First-principles data

Formula	Space group	Method	Remark	Result
SrIrAl6	P4/mmm	r²SCAN	-	spectral extent of optical hyperbolicity 0.00 eV; average imaginary part of the interband relative permittivity (800–2500 nm) 37
Y3Fe2Ge4	#12	r²SCAN	-	partial DOS of Y 4d states at EF per eV and Y atom 0.48; partial DOS of Fe 3d states at EF per eV and Fe atom 0.81; partial DOS of Ge 4s states at EF per eV and Ge atom 0.021; partial DOS of Ge 4p states at EF per eV and Ge atom 0.16
Ba2PtIn	Amm2	r²SCAN	-	DOS at the Fermi level (SOC included) 0.89 per eV per atom
Li2GaAlS4	#82	r²SCAN	-	mean atomic volume 19.9 A^3/atom
Sc4ZrIn3	I4/mmm	r²SCAN	-	(ρλ)_max (worst transport axis) 39.2 ×10⁻¹⁶ Ω m²
Sr3Pt8Au	#160	r²SCAN	metallic, and in good metals electrons carry most of the heat	Pugh's ratio B/G 2.52; longitudinal elastic wave velocity (vl) 3.85 km/s; S-wave velocity VS 1.96 km/s; Debye-averaged speed of sound 2.19 km/s; Debye temperature TD 244 K; κ_min 0.60 W/(m K)
FeIn2S4	I-42m	r²SCAN+rVV10	-	3d-projected electron count per Fe site in the occupied bands 6.3; normalized first moment of the occupied Fe 3d projected density of states about the VBM -3.10 eV; 5s-projected electron count per In site in the occupied bands 1.0; normalized first moment of the occupied In 5s projected density of states about the VBM -7.24 eV; 5p-projected electron count per In site in the occupied bands 1.5; 3p-projected electron count per S site in the occupied bands 4.7
Rb2AcPuO6	#225	r²SCAN+U	-	4p-projected electron count per Rb site in the occupied bands 5.9; normalized first moment of the occupied Rb 4p projected density of states about the VBM -9.27 eV; 6d-projected electron count per Ac site in the occupied bands 1.1; normalized first moment of the occupied Ac 6d projected density of states about the VBM -2.32 eV; 5f-projected electron count per Ac site in the occupied bands 0.5; normalized first moment of the occupied Ac 5f projected density of states about the VBM -1.83 eV